Task: estimate the MS0 result for ordered Hf₀.₅Zr₀.₅Se₁.₅Te₀.₅ (space group P3m1) (remark: doubtful: it includes the strain energy of another functional's geometry).
Answer: ΔE_f -1.3 eV/atom